Computed values

At the DFT-r2SCAN level, P substituting for Al at the (211) twin boundary in θ-CuAl2 (most stable site, one solute atom per 0.74 nm²) shows a nearest Cu neighbor distance of the P solute of 2.29 Å, a nearest Al neighbor distance of the P solute of 2.41 Å and a Voronoi polyhedral volume of the P solute atom of 15.5 Å³.